At the r²SCAN ΔSCF on r²SCAN+rVV10 geometries level, a surface Ni atom (bonded to 4 Si, and to Cl of the adsorbate; 0.1 Å above the adsorbate-free surface's top heavy atom) beside reacted AlMeCl2 (split into AlCl2 (on Ni and Si) and CH3 (on Si)) on clean NiSi(010) slab (Miller indices referred to the Pnma cell with b shortest) (coverage = 0.89/nm2) (remark: its lab check passed, but had no case like this; the thin slab distorts; the surface is metastable, as it has a lower form; other products may be lower) shows a Ni 2p3/2 core-level shift with respect to the substrate line of -0.98 eV, an initial-state contribution to the substrate-referenced nickel 2p3/2 binding-energy shift of -0.95 eV and a ΔBE_final(Ni 2p3/2) vs. substrate peak of -0.03 eV.